Calculated properties

When Pb(001) on TiAl-ended Ti3AlN(111) (antiperovskite structure) is calculated with r2SCAN+rVV10, the interfacial work of separation is 2.07 J/m^2, the effective work of adhesion min(W_sep, 2γ_metal) is 0.93 J/m^2, the θc is 0 deg and the equilibrium interface separation deq is 2.37 Å.
We ran r2SCAN+rVV10 on Fe(110) on O-ended PtCoO2(01−11) (delafossite structure) and found that its interfacial work of separation is 3.14 J/m^2, its effective work of adhesion min(W_sep, 2γ_metal) is 3.14 J/m^2, its θc is 84 deg and its equilibrium interface separation deq is 1.43 Å.
We ran r2SCAN+rVV10 on orthorhombic antimony selenide (100) on a trigonal CaMg2Sb2 (0001) substrate and found that its interfacial work of separation is 0.40 J/m^2, its shortest interatomic distance across the interface is 2.65 Å and its interfacial dipole energy is 0.31 eV.
When monoclinic hafnium trisulfide (001) on a cubic potassium hexachlorostannate (110) substrate is calculated with r2SCAN+rVV10, the interfacial work of separation is 0.16 J/m^2, the shortest interatomic distance across the interface is 3.46 Å and the interfacial dipole energy is 0.00 eV.
When the cadmium (0001)/Ta-terminated ε-TaN-type tantalum nitride (0001) interface is calculated with r2SCAN+rVV10, the interfacial work of separation is 3.31 J/m^2, the effective work of adhesion min(W_sep, 2γ_metal) is 0.92 J/m^2, the θc is 0 deg and the equilibrium interface separation deq is 2.24 Å.
When rhombohedral RbSmO2 (0001) on a cubic sodium bromide (100) substrate is calculated with r2SCAN+rVV10, the interfacial work of separation is 0.12 J/m^2, the shortest interatomic distance across the interface is 3.82 Å and the interfacial dipole energy is -0.27 eV.
We ran r2SCAN+rVV10 on 4H SiC(10-10) on Pm-3m CsPbF3(100) and found that its interfacial work of separation is 0.97 J/m^2, its shortest interatomic distance across the interface is 1.67 Å and its interfacial dipole energy is 1.73 eV.
We ran r2SCAN+rVV10 on tetragonal AlGaAs2 (100) [zincblende (110)] on a tetragonal InGaAs2 (100) [zincblende (110)] substrate and found that its interfacial work of separation is 1.73 J/m^2, its shortest interatomic distance across the interface is 2.46 Å and its dipole at the interface is -0.07 eV.
When hexagonal rhodium monotelluride (10-10) on a cubic ScPdSb (110) substrate is calculated with r2SCAN+rVV10 (remark: this method failed a lab check: work of separation), the interfacial work of separation is 1.16 J/m^2.
When the silver (111)/corundum-type alumina (01−12) interface is calculated with r2SCAN+rVV10 (remark: this method failed a lab check: a work of adhesion's change between two substrates), the interfacial work of separation is 0.86 J/m^2, the effective work of adhesion min(W_sep, 2γ_metal) is 0.86 J/m^2 and the θc is 108 deg. As measured, Ag on Al2O3 has a work of adhesion of 0.323 J/m² (liquid metal, at metal's melting point).
When cubic vanadium nitride (100) on a cubic boron nitride (100) substrate is calculated with r2SCAN+rVV10 (remark: this method failed a lab check: work of separation), the interfacial work of separation is 1.50 J/m^2.
When the ruthenium (0001)/rutile-type silica (100) interface is calculated with r2SCAN+rVV10 (remark: this method failed a lab check: a work of adhesion's change between two substrates), the interfacial work of separation is 0.43 J/m^2, the effective work of adhesion min(W_sep, 2γ_metal) is 0.43 J/m^2 and the θc is 150 deg.
We ran r2SCAN+rVV10 on cubic titanium nitride (100) on a hexagonal hafnium diboride (10-11) substrate and found that its interfacial work of separation is 2.03 J/m^2, its shortest interatomic distance across the interface is 2.35 Å and its work function of TiN minus that of HfB2 is -1.49 eV.
When the CuPd (110)/lithium niobate (11−20) interface is calculated with r2SCAN+rVV10 (remark: this method failed a lab check: a work of adhesion's change between two substrates), the interfacial work of separation is 0.99 J/m^2, the effective work of adhesion min(W_sep, 2γ_metal) is 0.99 J/m^2 and the θc is 120 deg.
We ran r2SCAN+rVV10 on the titanium (0001)/Sr-terminated strontium hafnate (010) interface (remark: this method failed a lab check: a work of adhesion's change between two substrates) and found that its interfacial work of separation is 1.82 J/m^2, its effective work of adhesion min(W_sep, 2γ_metal) is 1.82 J/m^2 and its θc is 104 deg.
We ran r2SCAN+rVV10 on orthorhombic BiGaO3 (010) on a rhombohedral molybdenum disulfide (0001) substrate and found that its interfacial work of separation is 0.24 J/m^2, its shortest interatomic distance across the interface is 3.54 Å and its interfacial dipole energy is -0.15 eV.